ordered Hf0.5Zr0.5O2 (P21/c) / DFT (PBEsol) / energy relative to the I41/amd structure 7.76 meV/atom
copper thiochromite (C2/m) / PET-OMat-S (machine-learned potential) (remark: not the ground state) / energy relative to the I41/amd structure 90.70 meV/atom
GaMo (R-3m) / MACE-MPA-0 (machine-learned potential) / energy relative to the I41/amd structure -49.46 meV/atom
alpha-quartz SiO2 (P3221) / optB86b-vdW (remark: doubtful: it includes the strain energy of another functional's geometry) / energy relative to the I41/amd structure -70.72 meV/atom
AgAu (Pm-3m) / RPA@r²SCAN / energy relative to the I41/amd structure 49.57 meV/atom